DFT results

| crystal | space group | theory | result |
|---|---|---|---|
| Y<sub>2</sub>Ni<sub>7</sub>Zn<sub>3</sub> | P2/m | DFT (r2SCAN) | absorption of a small sphere in water (400 to 700 nm) 19 μm²/μm³; absorption of a small sphere in water (700 to 1350 nm) 4.7 μm²/μm³ |
| Pt<sub>5</sub>SiBi | P4/mmm | DFT (r2SCAN) | interband ε2 (3 eV) 16; interband ε2 (5 eV) 7.6 |
| Na<sub>2</sub>CaNpO<sub>4</sub> | P2/m | DFT (r2SCAN) | net moment 0.38 μB/atom |
| CsKZnCl<sub>4</sub> | P2<sub>1</sub>/m | r2SCAN+rVV10 | electron mass (at 4° from c) 0.43 m_e; electron mass (along b) 0.44 m_e; electron mass (at 4° from the normal to the bc plane) 0.46 m_e |